Within r2SCAN+rVV10, triclinic C8H6Br4 (No. 2) is found to have a B/G ratio of 2.13, a longitudinal elastic wave velocity (vl) of 2.61 km/s, a transverse elastic wave velocity vt of 1.40 km/s, an average sound velocity of 1.57 km/s, a Debye temperature θD of 193 K and a κph,min of 0.51 W/mK.
monoclinic Ca2AgBiSe4 (No. 10) was studied in r2SCAN+rVV10, where its B/G ratio equals 2.08, its longitudinal elastic wave velocity (vl) equals 4.06 km/s, its transverse elastic wave velocity vt equals 2.20 km/s, its average sound velocity equals 2.45 km/s, its Debye temperature θD equals 248 K and its κph,min equals 0.54 W/mK.
Hf4Co2IrCu (R-3m) was studied in r²SCAN (remark: metallic, and in good metals electrons carry most of the heat), where its B/G ratio equals 2.20, its longitudinal elastic wave velocity (vl) equals 4.39 km/s, its transverse elastic wave velocity vt equals 2.34 km/s, its average sound velocity equals 2.61 km/s, its Debye temperature θD equals 305 K and its κph,min equals 0.78 W/mK.
Within r²SCAN, LaYPd4Ga2 (P-6m2) (remark: metallic, and in good metals electrons carry most of the heat) is found to have a B/G ratio of 3.03, a longitudinal elastic wave velocity (vl) of 4.20 km/s, a transverse elastic wave velocity vt of 2.01 km/s, an average sound velocity of 2.26 km/s, a Debye temperature θD of 250 K and a κph,min of 0.63 W/mK.